First-principles data

Pt3PbSn5 (C2/c, monoclinic)
functional: r2SCAN
energy of formation: -0.4 eV per atom

V6CN (P21/c, monoclinic)
functional: r2SCAN
energy of formation: -0.5 eV per atom

Ba3Ag8 (Immm, orthorhombic)
functional: r2SCAN
energy of formation: -0.2 eV per atom

InNb3O8 (P21/m, monoclinic)
functional: r2SCAN
energy of formation: -2.6 eV per atom

ordered Li3Rh2Pt4Ge1.5Si1.5 (C2/m, monoclinic)
functional: r2SCAN+rVV10
energy of formation: -0.7 eV per atom

RbCuZrTeSe2 (Cmcm, orthorhombic)
functional: r2SCAN+rVV10
energy of formation: -1.2 eV per atom

LiLa2NbO6 (P21/c)
functional: r2SCAN
energy of formation: -3.3 eV per atom

Sr3PdO4 (P2/m, monoclinic)
functional: r2SCAN
energy of formation: -2.4 eV per atom

CaY2Hf3Te3 (I4/mmm, tetragonal)
functional: r2SCAN
energy of formation: -1.0 eV per atom

manganese(III) oxide (C2/c, monoclinic)
functional: HSE06
energy of formation: -1.9 eV per atom
expt.: Mn2O3 (cubic, Ia-3): formation enthalpy -959 kJ/mol

MgPt4Sn7 (I-42m, tetragonal)
functional: PBEsol
energy of formation: -0.5 eV per atom

CdGaSbTe (R3m, rhombohedral)
functional: r2SCAN+rVV10
energy of formation: -0.3 eV per atom

Hf2Te3 (P3m1)
functional: r2SCAN+D4
energy of formation: -0.8 eV per atom

Ca2HfP2Se (P-3m1, trigonal)
functional: rev-vdW-DF2
energy of formation: -1.6 eV per atom

Be3Se2S (Cmc21, orthorhombic)
functional: r2SCAN+rVV10
energy of formation: -1.0 eV per atom

ThAgAsO (P4/mmm, tetragonal)
functional: r2SCAN
energy of formation: -2.0 eV per atom

LiMgAl3Si9O24 (R3, rhombohedral)
functional: r2SCAN
energy of formation: -3.0 eV per atom

IrAu7Zn8Sn8 (P-42m, tetragonal)
functional: r2SCAN
energy of formation: -0.2 eV per atom

KNaSi2 (I41/acd)
functional: r2SCAN
energy of formation: 0.0 eV per atom

Pt12AlSn11Te12 (P1, triclinic)
functional: r2SCAN+rVV10
energy of formation: -0.6 eV per atom

Ac2HfSe5 (Pnma)
functional: r2SCAN
energy of formation: -2.1 eV per atom

La3Pd4Ge4 (Immm)
functional: r2SCAN+rVV10
energy of formation: -1.0 eV per atom

Mg3VS4 (R-3m, rhombohedral)
functional: r2SCAN+rVV10
energy of formation: -1.6 eV per atom

CaPtO3 (Cmcm, orthorhombic)
functional: r2SCAN+rVV10
energy of formation: -1.8 eV per atom

Y2PdSe (Cmcm, orthorhombic)
functional: r2SCAN
energy of formation: -1.5 eV per atom

lanthanum (P6/mmm, hexagonal)
functional: r2SCAN+rVV10
energy of formation: 0.0 eV per atom

MnAl2Ge (Cmcm, orthorhombic)
functional: r2SCAN
energy of formation: -0.1 eV per atom

Co2Ni3Sb (P63/m)
functional: r2SCAN
energy of formation: 0.0 eV per atom

AgAlP2S6 (P-31c, trigonal)
functional: r2SCAN+rVV10
energy of formation: -0.5 eV per atom

ZnZr4N5 (Pmm2, orthorhombic)
functional: r2SCAN-L
energy of formation: -1.4 eV per atom

LiVMoO6 (P21/m, monoclinic)
functional: r2SCAN+rVV10
energy of formation: -2.4 eV per atom

rhombohedral lanthanum gallate
functional: r2SCAN+U
energy of formation: -3.1 eV per atom